Simulation summary

Si4GeC3 (P-43m, #215) by WC (remark: doubtful: it includes the strain energy of another functional's geometry) -> E_mix (ref. SiGe and SiC, both F-43m) 393.1 meV/atom
Si2GeC (P-4m2) by PW91 (remark: doubtful: the cell and its end members may not have kept one structure) -> E_mix (ref. SiGe and SiC, both F-43m) 428.8 meV/atom